Crystal  Space group  System  Theory  Remark  Result
Sc2CS(11-20)  P63/mmc  slab thickness = 6.8 Å  r2SCAN meta-GGA  -  surface energy σ 1.71 J/m2
Ti5Rh4Pt  P4/mmm  (110) surface, 8.2 Å film  DFT (PBEsol)  -  computed band gap 0.00 eV
Ir2In3(0001)  P-3m1  slab thickness = 16.5 Å  DFT-LDA  -  DOS within ~0.2 eV of E_F 0.538 states/eV per atom
HfTi9Ge6  P312  As substituting for Ge, 1 in 12  r2SCAN meta-GGA  -  substitution energy -0.65 eV
Ruddlesden-Popper K3Ni2F7  -  neutral F-site vacancy (site 2 of 3), 24-site supercell  HSE06 hybrid DFT  not the ground state  computed widest gap in the density of states around E_F 1.802 eV; computed E_LUMO − E_HOMO 1.802 eV; net spin magnetic moment per cell 7 μ_B; highest spin magnetic moment among all atomic sites 1.812 μ_B
Pb2SeTe  Pmmn  neutral F interstitial, 32-atom cell, from the pure elements  PET-MAD-S 1.6 (machine-learned potential)  -  formation enthalpy -2.48 eV
NaLa2FeO6  R-3  neutral H interstitial, 30-site supercell  HSE06 hybrid DFT  -  computed E_LUMO − E_HOMO 1.125 eV; net spin magnetic moment per cell 8 μ_B; highest spin magnetic moment among all atomic sites 2.779 μ_B
YPt2Cu2  I4/mmm  -  DFT (PBEsol)  -  volume per atom 16.9 Å3/atom
RaAg2SiS4  I222  -  DFT (PBEsol)  -  volume per atom 23.1 Å3/atom
Mg2Hg2Pb3GeAs8  C2  -  PET-OMat-S (machine-learned potential)  -  volume per atom 29.6 Å3/atom
NaBaGaF6  P312  Ag substituting for Na, on 1 of 6 sublattice sites  HSE06 hybrid DFT  -  length of lattice vector a 5.633 Å; c lattice constant 5.366 Å; mean dopant-site bond length (CN = 6) 2.421 Å; atomic volume change ΔΩ/Ω_0 1.068 %
Nb5B2P  Fmmm  C substituting for P, on 1 of 4 sublattice sites  PET-OMat-S (machine-learned potential)  -  substitution energy 3.10 eV